First-principles data

Within RPBE ΔSCF on r2SCAN+rVV10 geometries, a surface Mo atom (bonded to H and 10 Mo, and to C of the adsorbate; level with the adsorbate-free surface's top heavy atom; one of 2 alike) beside reacted NiCp2 (split into C10H9Ni (on Mo) and H (on Mo)) on bare Mo(110) (coverage 0.89 per nm²) (remark: its lab check passed, but had no case like this; other products may be lower) is found to have a binding energy of the Mo 3d5/2 photoemission line (zero at the Fermi level, calibrated using one measured line) of 227.70 eV and a XPS chemical shift of Mo 3d5/2 from the substrate component of -0.20 eV.